Simulation summary

As measured, unstrained RuO2 (rutile, P42/mnm) has a band gap of 0 eV (metallic, no gap). According to PBEsol, rutile-type RuO₂ (under uniaxial strain of +1% in the [001] direction, other dimensions fixed) has a computed electronic band gap of 0.0 eV. According to PBE+D3(BJ), CuAlF4 in Cmmm (at 2 GPa) has a longest Cu bond length in the first coordination shell of 2.171 Å and a relative change in volume ΔV/V0 of -4.041 %. According to PBE+D4, Al1 As3 Ga2 in P3m1 (-2.4% (10-10) biaxial strain) has an E(ε) − E(0) of 12.44 meV per atom and an average in-plane normal stress (+ tensile, − compressive) of -3.735 GPa. According to PBEsol, Ni1 Ru3 Si4 in Pm (-3.6% (100) biaxial strain) has a longest Ru bond length in the first coordination shell of 2.469 Å and a lattice strain Δd/d0 of the (100) planes of 3.341 %. According to PBE, Bi2 Ge2 Te5 in Cm (+1% (100) biaxial strain) has a longest Te bond length in the first coordination shell of 3.484 Å and a lattice strain Δd/d0 of the (100) planes of -0.503 %. According to HSE06@PBE, Sn3SiGe5C9 in P31m (+2% biaxial strain in the (0001) plane, other dimensions held) has a computed electronic band gap of 2.1 eV. According to rev-vdW-DF2, Br6 Fe1 Mn1 in R3 (+2.4% (0001) biaxial strain) has a largest local spin magnetic moment μ_spin of 3.590 Bohr magnetons, an E(ε) − E(0) of 4.598 meV per atom and an average in-plane normal stress (+ tensile, − compressive) of 1.163 GPa. At the PBEsol level, Ga5 In1 N8 Sc2 in P-42m shows a computed lowest direct bandgap of 2.043 eV. At the r²SCAN+D3(BJ) level, O4 Pb3 Zn1 in P4mm shows a computed lowest direct bandgap of 2.045 eV. According to r²SCAN, Ca2 F2 O1 in Cmmm has an atomic volume of 14 A^3/atom. At the r²SCAN level, TiGeSiO6 in P2 (-2% biaxial strain in the (001) plane) shows an atomic volume of 16 A^3/atom. At the HSE06@PBE level, O6 Si2 Zr1 in C222 (under uniaxial strain of +1% in the [100] direction) shows a computed lowest direct bandgap of 6.955 eV. At the rev-vdW-DF2 level, Ge4 S1 Se3 in Pm (-1.6% (001) biaxial strain) (remark: doubtful) shows a hole effective mass (harmonic mean over directions) of 0.546 mₑ. According to PBE+D3(BJ), Bi1 Sb3 Te6 in Cm (+1.2% (100) biaxial strain) has a longest Bi bond length in the first coordination shell of 3.213 Å and a lattice strain Δd/d0 of the (100) planes of -1.312 %. According to MACE-MPA-0 (machine-learned potential), Zr4Hf3N7 in C2/m (+1% biaxial strain in the (001) plane) has an E(ε) − E(0) of 3.139 meV per atom and an average in-plane normal stress (+ tensile, − compressive) of 4.163 GPa. According to PBE, Ge1 O4 Si1 in C222₁ has an atomic volume of 15 A^3/atom. At the SevenNet-0 (machine-learned potential) level, Ga1 H12 Sc3 in R-3m shows a wavenumber of the lowest-lying optical phonon at the Brillouin zone centre (negative if imaginary) of -175.6 1/cm. At the PBE level, cubic BaF2 in Fm-3m (remark: doubtful) shows a hole effective mass (harmonic mean over directions) of 4.209 mₑ. According to LDA, N5 Nb2 Ta2 V1 in Imm2 (remark: doubtful: it includes the strain energy of another functional's geometry) has a formation energy of -1.6 eV per atom. According to PET-MAD-S 1.6 (machine-learned potential), C1 N1 Nb1 V1 in P-6m2 has an atomic volume of 12 A^3/atom. According to HSE06@PBE, orthorhombic Ca₂Ge (-1.5% (001) biaxial strain) has a computed electronic band gap of 0.8 eV. When BaTiO3 (Pm-3m) is measured, the band gap is 3.41 eV (thermal gap from high-temperature equilibrium conductivity (above 600 C), conductivity minimum vs PO2). At the GW (G0W0@PBE) level, cubic BaTiO3 in Pm-3m shows a computed electronic band gap of 3.0 eV. At the revPBE level, C4 Ta1 V3 in P-6m2 (remark: doubtful: it includes the strain energy of another functional's geometry) shows a formation energy of -0.4 eV per atom. According to PBE, Cd1 Se1 Te1 Zn1 in P3m1 (+2.25% (11-20) biaxial strain) has a lattice strain Δd/d0 of the (11-20) planes of -1.762 %.